DFT results

When Cl atom adsorbed on the clean Cu(100) surface (coverage 0.99 per nm²) is calculated with r²SCAN+rVV10, the adsorbate charge state from Bader charge analysis (net charge, electron gain negative) is -0.57 e, the work function change upon adsorption is 0.05 eV and the size of the Hirshfeld-partitioned spin moment on the adsorbed species is 0.00 Bohr magnetons.

When the perfect 60° dislocation in CdTe (F-43m) (Burgers vector 1/2⟨110⟩, line along ⟨110⟩, glide plane (111), lowest core structure found, dipole array with cores 22 Å apart) is calculated with dielectric-dependent r²SCAN hybrid on r²SCAN geometries (remark: the same calculation in HSE06 missed its lab check), the highest occupied level relative to the bulk VBM, over both cores (bulk band gap 1.82 eV) is 0.62 eV and the lowest unoccupied state above the bulk valence band maximum, over both dislocation cores, for a bulk band gap of 1.82 eV is 1.71 eV.

When a free pair of neutral bromine and thallium atoms (lowest electronic state found, spin-unrestricted) is calculated with scalar-relativistic r²SCAN (remark: spin-contaminated, so the true ground state's may differ), the difference between the numbers of majority- and minority-spin electrons at 0.45 Å is 0.00 and the difference between the numbers of majority- and minority-spin electrons at 0.5 Å is 0.00.

We ran r²SCAN+rVV10 on tBuOH adsorbed on β-Si3N4(0001) with 6.0 NH2 and 6.0 NH per nm² (coverage 0.67 per nm², intact) (remark: not checked against measurements) and found that its E_slab+ads − E_slab − E_ads,free is -0.63 eV.

We ran r²SCAN on a Ga atom (bonded to 4 O; 2.39 Å from the defect) at interstitial H (charge -1; as a hydroxyl; nearest metals Zn at 2.3 Å, Ga at 2.4 Å, Zn at 2.6 Å, Ga at 2.7 Å and Zn at 2.7 Å) in amorphous InGaZnO4 (a-InGaZnO4) (remark: not checked against measurements; a learned potential made the glass; the structure isn't a minimum in HSE06; it may ionize in a larger cell; metals trap two of the electrons, and in HSE06 such forms are almost never as stable as charge +1; includes a lasting rearrangement of the glass; without the cell's charged background, about 0.2 eV higher per unit of positive charge; with the core hole its sign may differ) and found that its initial-state Ga 1s binding energy relative to the average for gallium in the defect-free film is -0.03 eV and its initial-state Ga 1s core-level shift (CLS) from the same atom's binding energy in the pristine structure is 0.10 eV.

We ran transition-state theory on ωB97M-V//r²SCAN+rVV10 on the reaction N-H* + Hf(OiPr)4 → N-Hf(OiPr)3* + iPrOH (Hf(OiPr)4 = tetraisopropoxohafnium) on AlN(0001) with 75% of the surface Al atoms bearing NH2 and 25% bearing NH3 (1.00 nm² cell, gas at 10 Pa) (remark: r2SCAN+rVV10 missed its lab check on sticking probabilities; a lower path may exist; crowded by its periodic images; the polar slab has an unscreened field) and found that its log10 of net reaction events per site per second at 150 °C, disregarding competing reactions is 0.8, its log10 of net reaction events per site per second at 250 °C, disregarding competing reactions is 0.3, its log10 of net reaction events per site per second at 350 °C, disregarding competing reactions is -0.6 and its log10 of net reaction events per site per second at 450 °C, disregarding competing reactions is -1.3.

We ran scalar-relativistic r²SCAN on an isolated pair of neutral Na and Pb atoms (lowest electronic state found, the interaction energy over the bare nuclei's repulsion) (remark: not checked against measurements; lacks spin-orbit coupling, which matters here) and found that its φ(r = 1.5 Å) is 0.00177, its φ(r = 1.6 Å) is 0.00129, its φ(r = 1.8 Å) is 0.000655, its φ(r = 2 Å) is 0.000272, its φ(r = 2.2 Å) is 3.1e-05 and its φ(r = 2.4 Å) is -0.000120.

We ran RPBE//rev-vdW-DF2 on CH3CH2CH* → CH3CH2C* + H* on the Al-terminated RuAl(100) surface (remark: not checked against measurements) and found that its ΔEr (each adsorbed species calculated separately) is 0.83 eV.